Calculated properties

An O substitutional on N complexed with a Li substitutional on Al (O_N–Li_Al) in wurtzite AlN (P63mc) (charge 0, spin 1/2, about Cs symmetry, nucleus: Al with 4 N at 1.87 to 1.91 Å, 1.89 Å from the atom with the most spin, mean of 2 alike) was studied in r²SCAN on HSE06 geometries (remark: the isotropic part lacks core polarization), where its isotropic component of the aluminum-27 hyperfine interaction equals -25.1 MHz and its b(²⁷Al) = (A∥ − A_iso)/2 equals 0.68 MHz.
A Zr substitutional on Al complexed with a F substitutional on O (Zr_Al–F_O) in sapphire (Al2O3) (charge +1, spin 1/2, about C1 symmetry, nucleus: Al with 6 O at 1.84 to 2.00 Å, 3.56 Å from the atom with the most spin) was studied in HSE06 (remark: the isotropic part lacks core polarization), where its isotropic component of the aluminum-27 hyperfine interaction equals 18.9 MHz and its b(²⁷Al) = (A∥ − A_iso)/2 equals 1.18 MHz.